Calculated properties

A surface Hf atom (bonded to 5 O and N; 1.3 Å below the surface's top heavy atom; one of 4 alike) of aminated monoclinic HfO2(001), with 3.8 bridging NH2 and 3.8 bridging OH per nm² was studied in PBEsol ΔSCF on r2SCAN+rVV10 geometries (remark: its lab check passed, but had no case like this; the surface is metastable, as it has a lower form; less sure for a transition metal in a compound), where its Hf 4f7/2 BE shift from the substrate signal equals -0.16 eV.